a near-interface Si dangling bond backed by three C, SiO2 on 4H-SiC(1-100) (0.2 Å into the 4H-SiC from interface 1, total charge 0, reaction: Si• + HF → Si-F + H) was studied in RPBE (remark: one path at one site in one model; the released atom ends up bonded, not free; the products have a lower arrangement; not checked against measurements), where its total-energy change from initial to final state equals 0.15 eV.
A C atom (bonded to 3 H and C) of intact adsorbed BuPO3H2 on Ru(0001), with a quarter layer of O in hcp hollows (2×2) (coverage 0.57 per nm²) was studied in PBEsol ΔSCF on r²SCAN+rVV10 geometries (remark: not checked against measurements), where its core-level C 1s binding-energy shift (relative to C bonded to 3 H and C in gaseous BuPO3H2, after adding the adsorbate-free surface's work function) equals -1.29 eV.
Within RPBE, diffusion of the interstitial O along the coincidence interface of IrAl(110) with O-terminated α-quartz SiO2(0001) (matched at 10:6 surface cells, rotated by 0°, SiO2 strained by 1.4% and -0.6%) (remark: the same calculation in r2SCAN missed its lab check; an idealized interface; metastable, as the host can rebuild around the defect) is found to have a migration barrier along [001] of 1.62 eV, a migration barrier along [1-10] of 1.53 eV, a lowest-direction migration energy relative to bulk of 1.28 eV and a migration barrier in the easiest direction minus the bulk's, plus the segregation energy of -2.06 eV.
Within r²SCAN+rVV10, the reaction O-GaEt2* + H2O2 → O-GaEt(OEt)* + H2O (oxidant's insertion; following O-H* + GaEt3 → O-GaEt2* + C2H6; the grafted Ga is bonded to one O and one OH of the surface) on hydroxylated β-Ga2O3 substrate, (010) face, OH site density 5.8 nm^-2 (terminal) and 5.8 nm^-2 (bridging) (1.37 nm² cell) (remark: not checked against measurements; a higher saddle may lie on the way; a lower path may exist; a structure isn't fully relaxed; the barrier may be largely the molecule's release from another site) is found to have an Ea from the adsorbed state of 1.22 eV, a transition state energy with respect to the isolated reactants of 0.01 eV and a reverse activation barrier measured from the adsorbed final state of 4.99 eV.
An In atom (bonded to 4 O; to 5 O without the defect; 2.87 Å from the defect) at an O vacancy (charge 0; the missing O was bonded to 1 In, 1 Ga and 1 Zn; nearest metals Ga at 1.7 Å, Zn at 1.7 Å, In at 2.9 Å, Ga at 3.1 Å and Ga at 3.2 Å) in amorphous In-Ga-Zn oxide (In:Ga:Zn = 1:2:1) was studied in LAK on r²SCAN geometries (remark: such values missed their lab check, which had only other elements; a learned potential made the glass; includes a lasting rearrangement of the glass; the sign means little, as η is near 1), where its indium-115 quadrupolar coupling C_Q equals 173 MHz.
Within HISS + one-dimensional multiphonon theory with HSE06 coupling, a defect pair of a vacant aluminum site and a carbon-on-nitrogen substitution in wurtzite AlN (net spin 1 μB at charge +3 and 0 μB at charge +2) (remark: it has rearranged away from the named sites; the same atoms are lower as another defect; an unsure charge correction; the carrier changes its orbital on the way; from an extrapolated curve; the repulsion is overstated; such values missed their lab check badly, and real capture can be far faster) is found to have a hole capture cross section by direct multiphonon emission at 300 K for the defect in charge state +2 of 5.2e-21 cm².
the reaction Al(CH3CH(CH2)CH3)I2* → Al(CH3CH(CH2)CH3)I* + I* on Al/Cu-terminated η2-CuAl(001) (axes b < c < a) was studied in rev-vdW-DF2 (remark: this method missed its lab check; no saddle was found on the path), where its forward barrier on the proposed reaction coordinate, measured from the adsorbed reactant equals 0.38 eV and its barrier along the proposed path, relative to the gas-phase reactant equals -2.09 eV.
an O vacancy occupied by a single H atom in amorphous In-Sn-Zn-O (In:Sn:Zn = 4:1:1) (mean over sites) was studied in HISS (remark: a learned potential made the glass; not checked against measurements), where its reaction energy per H for filling the vacancy from H2 gas (negative = favorable), charge state 0 when empty and +1 when filled, Fermi level at the CBM equals -0.45 eV and its reaction energy per H for filling the vacancy from H2 gas (negative = favorable), charge state +2 when empty and +1 when filled, Fermi level at the CBM equals -0.31 eV.
An N atom (bonded to 6 Ti at 2.07 to 2.15 Å; 3.0 Å from the defect's centre; 2.2 Å into the electrode from the electrode's other outer plane) at O on N's site (4.3 Å into the electrode from the electrode's outer plane) in a stack of a-ZrO2 between two TiN(001) contacts (5.2 extra O/nm²) was studied in PBEsol ΔSCF on r²SCAN geometries (remark: atoms' shifts narrowly missed their lab check; one small model of the interface), where its N 1s chemical shift relative to the same atom in the absence of the defect equals 0.12 eV, its initial-state N 1s binding energy shift relative to the same atom in the defect-free structure equals 0.09 eV and its final-state contribution to the N 1s core-level shift relative to the same atom without the defect equals 0.03 eV.
Within G0W0@ωB97X-D3(BJ)//ωB97X-D3(BJ), gaseous ReO2H (name: hydridodioxorhenium) (remark: not checked against measurements; a ground state's spin is unsure) is found to have a binding energy of occupied level 13, counted from the highest, with levels of like energy grouped of 15.2 eV, a binding energy of occupied level 14, counted from the highest, with levels of like energy grouped of 15.6 eV, a binding energy of occupied level 15, counted from the highest, with levels of like energy grouped of 28.7 eV and a binding energy of occupied level 16, counted from the highest, with levels of like energy grouped of 29.9 eV.
the reaction AlH2(dmap)* → AlH(dmap)* + H* on Al/Cu-terminated θ-CuAl2(101) (dmap: 1-dimethylamino-2-propoxide) was studied in rev-vdW-DF2 (remark: this method puts whole depositions too far uphill; a bond is so stretched that an adsorbate may be little more than its pieces), where its ΔrE for separately adsorbed species equals -0.33 eV.
rs-GaN with 8.33 cation% Be and 8.33 cation% Hf (stress-free, one quasi-random Ga40Be4Hf4N48 cell) was studied in r²SCAN+rVV10 (remark: this method missed its lab check), where its total energy relative to the wurtzite structure equals 704.2 meV per formula unit.
Within r²SCAN+rVV10 on rev-vdW-DF2 geometries, an ordered monolayer of the thiol C6H6S (R-SH → RS* + ½ H2, R = phenyl) on bare Ti(0001) (3.37 molecules per nm², 1 per cell) (remark: this kind of calculation missed its lab check; r2SCAN+rVV10's magnetism here may be an artefact; such changes were mostly too negative; a ring has leant over, and binds through its carbons; without spin, though the layer may be magnetic) is found to have a change in work function after coating (Δφ) of -1.27 eV.
Within r²SCAN+rVV10, the band of the symmetric Pt-O stretch of O bonded to three Pt (one mode per cell) at the reacting site after the step MoO2Cl2 → MoOCl2* + O* on pristine Pt(111) (1.1 nm² cell) (remark: not checked against measurements; the product may have lower forms) is found to have an IR intensity per cell from the dynamic dipole normal to the surface of 1.5 km/mol.
Within r²SCAN+rVV10, a metal-ferroelectric-metal stack of (111)-oriented Pca2_1 Hf0.5Zr0.5O2 and Pt(111) electrodes at zero bias (6 cation planes thick, ordered alloy, fcc Pt strained to fit the film, abrupt single-domain model, polarization counted from cubic fluorite, with Al in place of all the outermost cations and 1/2 O removed for each outermost cation at its top interface, polarized away from the top interface, planes counted from the interface that the polarization points away from) (remark: not checked against measurements; an electrode reconstructed) is found to have a plane-resolved DOS at E = EF in cation plane no. 1 of 0.0037 per eV per cation, a plane-resolved DOS at E = EF in cation plane no. 2 of 0.0015 per eV per cation, a plane-resolved DOS at E = EF in cation plane no. 3 of 6.9e-05 per eV per cation, a plane-resolved DOS at E = EF in cation plane no. 4 of 0.00011 per eV per cation, a plane-resolved DOS at E = EF in cation plane no. 5 of 0.0019 per eV per cation and a plane-resolved DOS at E = EF in cation plane no. 6 of 0.028 per eV per cation.
A defect pair of a sulfur-on-oxygen substitution and an indium-on-hafnium substitution in monoclinic HfO2 (charge +1, on the O site with 3 Hf at 2.04 to 2.14 Å, atom: In with 6 O at 2.05 to 2.47 Å and 1 S at 2.42 Å, part of the defect) was studied in r²SCAN, where its net Bader charge on In in the ground state equals 1.90 e.
Chromium hopping between interstitial positions in hexagonal WC [P-6m2] was studied in optB86b-vdW on r²SCAN geometries (remark: not checked against measurements), where its migration barrier within the (001) plane equals 2.64 eV, its upper bound on the barrier to 3D long-range migration, Em equals 3.61 eV and its solution energy at the highest saddle point, relative to bulk Cr equals 10.18 eV.
Within r²SCAN on PBEsol geometries, Re randomly substituted for Rh in cubic Rh [Fm-3m] (2.9 per 100 lattice sites) is found to have a g(EF), electronic density of states per atom at the Fermi level of 1.1 states/(eV atom).
gaseous BBr3(NHMe2) (name: tribromo(dimethylamine)boron) was studied in binary-encounter-Bethe (BEB) theory on G0W0 levels//ωB97X-D3(BJ) (remark: not checked against measurements), where its total electron impact ionisation cross-section at 70 eV equals 23.7 Å², its total electron impact ionisation cross-section at 100 eV equals 22.4 Å², its total electron impact ionisation cross-section at 200 eV equals 17.0 Å², its total electron impact ionisation cross-section at 500 eV equals 9.63 Å² and its total electron impact ionisation cross-section at 1000 eV equals 5.76 Å².
zinc blende Al0.67Sc0.33N with C on 4.17% of the anion sites and O on 4.17% of the anion sites (stress-free, one quasi-random Al32Sc16C2N44O2 cell) was studied in r²SCAN+rVV10 (remark: not checked against measurements), where its total energy relative to the wurtzite structure equals 122.7 meV per formula unit.
a single interstitial Ag atom in a-InGaZnO4 (charge +2, mean over cells) was studied in DD-PBE0 on r²SCAN geometries (remark: not checked against measurements; a learned potential made the glass), where its Em (10 Å, from lowest-energy site) equals 2.60 eV.
Si on Hf's site next to Y on Hf's site in HfSiO4 [I41/amd] (charge -2, spin 1/2, about C1 symmetry, nucleus: O with 2 Si at 1.65 to 1.74 Å and 1 Y at 2.32 Å, 1.74 Å from the atom with the most spin) was studied in r²SCAN on HSE06 geometries, where its CQ(¹⁷O) equals -4.25 MHz and its atomic spin population (Voronoi partitioning) equals 0.041 electrons.
Within HSE06 ΔSCF on r²SCAN geometries, a defect pair of the nickel interstitial and a substitutional gallium atom in diamond cubic Si [Fd-3m] (charge -1, atom: Ga with 4 Si at 2.39 Å and 1 Ni at 3.06 Å, part of the defect) (remark: such values missed their lab check, which had only other elements; one k-point can split like atoms by about 0.3 eV) is found to have a Ga 2p core-level binding energy shift relative to substitutional Ga on the Si site in charge state -1 of 0.07 eV.
Within HSE06 on r²SCAN geometries, an O atom (bonded to 2 In and 2 Zn at 2.03 to 2.16 Å) in a-InZnO (In:Zn = 2:1) (defect-free, quenched sample 7) (remark: such values missed their lab check; a learned potential made the glass) is found to have a ¹⁷O QCC (C_Q) of -3.14 MHz.